BaAl4 [I4/mmm, tetragonal], (100) surface, 6.9 Å thick film; PBE; surface energy: 0.81 J/m2
W2MoCrN4 [Cm], (010) surface, 7.1 Å film; r2SCAN (remark: doubtful: it includes the strain energy of another functional's geometry); surface energy: 2.24 J/m2
fluorite-type CoSi2 [Fm-3m], (111) surface, 12.3 Å film; PBEsol; surface energy: 1.73 J/m2
NaCl-type sodium hydride, (110) surface, 11.9 Å thick film; r²SCAN+D3(BJ) (remark: doubtful: it includes the strain energy of another functional's geometry); surface energy: 0.65 J/m2
PtSeTe [P3m1], (11-20) surface, 9.8 Å film; MACE-MPA-0 (machine-learned potential); surface energy: 0.71 J/m2
Pt3Cu [Pmmm, orthorhombic], (110) surface, 6.8 Å thick film; MACE-MPA-0 (machine-learned potential); surface energy: 1.46 J/m2
InGa2Al2As5 [R3m, rhombohedral], (11-20) surface, 6.2 Å thick film; r2SCAN (remark: doubtful: it includes the strain energy of another functional's geometry); surface energy: 0.75 J/m2
NiCuAl [P3m1, trigonal], (11-20) surface, 8.0 Å thick film; PET-OMat-S (machine-learned potential); surface energy: 1.55 J/m2
ordered PtGe0.5Si0.5 [Pmma, orthorhombic], (100) surface, 7.3 Å thick film; PBE (remark: doubtful: it includes the strain energy of another functional's geometry); surface energy: 0.58 J/m2
In2SbBi [P21/m, monoclinic], (010) surface, 9.7 Å thick film; PBEsol; surface energy: 0.50 J/m2
rutile VO2 [P42/mnm], (100) surface, 9.1 Å film; PBEsol; surface energy: 0.71 J/m2
rock-salt HfN [Fm-3m], (001) surface, 9.1 Å film; PBEsol (remark: doubtful: it includes the strain energy of another functional's geometry); surface energy: 1.84 J/m2
orthorhombic copper germanium selenide [Imm2, orthorhombic], (100) surface, 6.0 Å thick film; PBEsol; surface energy: 0.39 J/m2
AlB2-type chromium diboride [P6/mmm, hexagonal], (11-20) surface, 7.4 Å thick film; PBE (remark: doubtful: it includes the strain energy of another functional's geometry); surface energy: 2.44 J/m2
ordered TaW0.5Mo0.5 [Immm, orthorhombic], (010) surface, 6.9 Å thick film; EAM (force field); surface energy: 2.20 J/m2
Nb2Cr2CN [P4mm, tetragonal], (110) surface, 8.6 Å thick film; WC (remark: doubtful: it includes the strain energy of another functional's geometry); surface energy: 2.24 J/m2